Simulation summary

compound; symmetry; case; theory; remark; result
NiAs-type aluminum arsenide; -; Hf substituting for Al, 1 in 18; GGA-PBEsol; doubtful; density of states within about 0.4 eV of the Fermi level 0.181 states/eV per atom
NiAg7; Fm-3m; Cd substituting for Ag (next to 12 Ag), 1 in 28; vdW-DF-cx; -; density of states within about 0.4 eV of the Fermi level 0.383 states/eV per atom
AlZn3Cu4Ca2; P-4m2; neutral antisite Cu on the Zn sublattice (5-fold site), 30-atom cell; HISS; -; density of states within about 0.4 eV of the Fermi level 0.334 states/eV per atom
Ba2SrAg2; P4/mbm; neutral Sr-on-Ba antisite, 30-atom cell; HSE06; -; density of states within about 0.4 eV of the Fermi level 0.636 states/eV per atom
In7Sc3; P-1; Nb substituting for Sc (next to 10 In and 2 Sc), 1 in 9; HSE06; -; density of states within about 0.4 eV of the Fermi level 0.386 states/eV per atom
TaNbW4Mo2; P-4m2; Zr substituting for W (site 1 of 3), 25% Zr; WC; -; density of states within about 0.4 eV of the Fermi level 0.747 states/eV per atom
ZnV4GeC2; P-6m2; N substituting for C, 1 in 8; r²SCAN+SOC; -; density of states within about 0.4 eV of the Fermi level 0.637 states/eV per atom
dizirconium silicide; I4/mcm; -; HSE06; -; density of states within about 0.4 eV of the Fermi level 0.397 states/eV per atom
Y6Sb2As3Te; P-1; neutral antisite Sb on the As sublattice (site 1 of 2), 36-atom cell; r²SCAN; -; density of states within about 0.4 eV of the Fermi level 0.203 states/eV per atom
NiAs-type scandium monotelluride; P6_3/mmc; W substituting for Sc, 25% W; GGA-PBEsol; -; density of states within about 0.4 eV of the Fermi level 0.804 states/eV per atom
shandite-type Tl2Pd3S2; -; neutral interstitial N, 28-atom cell; LDA; -; density of states within about 0.4 eV of the Fermi level 0.496 states/eV per atom
Ir2Pt6GeSi7; Pm; neutral Si vacancy (site 2 of 7), 32-atom cell; r²SCAN; -; density of states within about 0.4 eV of the Fermi level 0.233 states/eV per atom
RuB; P-6m2; -; r²SCAN+SOC; -; density of states within about 0.4 eV of the Fermi level 0.285 states/eV per atom
CuPt7; Fm-3m; -; rev-vdW-DF2; -; density of states within about 0.4 eV of the Fermi level 1.171 states/eV per atom
Ga3CuIr4; I4/mmm; neutral antisite Cu on the Ga sublattice (8-fold site), 32-atom cell; MS0; -; density of states within about 0.4 eV of the Fermi level 0.555 states/eV per atom
In2TiHf9; P4/mmm; -; HSE06; -; density of states within about 0.4 eV of the Fermi level 0.800 states/eV per atom
VPd9Al2; P4/mmm; Co substituting for Pd (site 1 of 4), 1 in 36; r²SCAN; -; "density of states within about 0.4 eV of the Fermi level 0.578 states/eV per atom; spin polarisation near the Fermi level 11.68 %; net spin moment of the cell 5.088 μB; largest spin moment on one atom 2.175 μB"
AlMn3B4; Pmmm; neutral vacant Al site, 32-atom cell; GGA-PBEsol; -; "density of states within about 0.4 eV of the Fermi level 0.535 states/eV per atom; spin polarisation near the Fermi level 14.96 %; net spin moment of the cell 7.78 μB; largest spin moment on one atom 1.483 μB"
YNbN2; P63/mmc; Zr substituting for Nb, 1 in 8; MVS; -; density of states within about 0.4 eV of the Fermi level 0.126 states/eV per atom
Pt2Mg4CaSr; Pm; -; AM05; -; density of states within about 0.4 eV of the Fermi level 0.527 states/eV per atom
PtCu3; Pm-3m; Re substituting for Pt, 1 in 8; r²SCAN+SOC; -; density of states within about 0.4 eV of the Fermi level 0.515 states/eV per atom
PbZnSe2; P4/mmm; -; HISS; -; "density of states within about 0.4 eV of the Fermi level 0.149 states/eV per atom; shear modulus (Hill average) 30.23 GPa; Young's modulus (Hill average) 77.65 GPa; energy of mixing from PbSe and ZnSe in the Fm-3m structure 187.9 meV/atom; Poisson's ratio (Hill average) 0.285; longitudinal speed of sound in a polycrystal 3.696 km/s"
AlGaPt2Sr; I-4m2; Ir substituting for Pt, 1 in 10; r²SCAN+SOC; -; density of states within about 0.4 eV of the Fermi level 0.437 states/eV per atom
MoWTa2N4; P2/m; -; r²SCAN+SOC; -; density of states within about 0.4 eV of the Fermi level 0.380 states/eV per atom
Cu3Au-type Ni3Pt; -; -; LDA; -; "density of states within about 0.4 eV of the Fermi level 1.668 states/eV per atom; spin polarisation near the Fermi level -40.94 %; largest spin moment on one atom 0.607 μB"
CoLaAs2; I4/mmm; -; GGA-PBEsol; doubtful: it relaxed to a cell whose proportions differ from the given one's by over 8%; "density of states within about 0.4 eV of the Fermi level 0.703 states/eV per atom; spin polarisation near the Fermi level 12.09 %; largest spin moment on one atom 0.495 μB"
Pt3V2Se5Te5; P1; neutral interstitial Te, 30-atom cell; r²SCAN+D3(BJ); -; "density of states within about 0.4 eV of the Fermi level 0.314 states/eV per atom; spin polarisation near the Fermi level 27.04 %; net spin moment of the cell 4.783 μB; largest spin moment on one atom 1.433 μB"
RhMg2; I4/mmm; -; TPSS; -; density of states within about 0.4 eV of the Fermi level 0.341 states/eV per atom
CuPtSrAs2; P4/nmm; neutral vacant Cu site, 30-atom cell; GGA-PBEsol; -; density of states within about 0.4 eV of the Fermi level 0.321 states/eV per atom
Ti3ZrS4Se4; Cm; -; optB86b-vdW; -; density of states within about 0.4 eV of the Fermi level 0.320 states/eV per atom
Cu15GaPt16; R-3m; -; GGA-PBEsol; -; density of states within about 0.4 eV of the Fermi level 0.509 states/eV per atom
PdTa3; Pm-3n; neutral interstitial C, 32-atom cell; GGA-PBEsol; -; density of states within about 0.4 eV of the Fermi level 0.895 states/eV per atom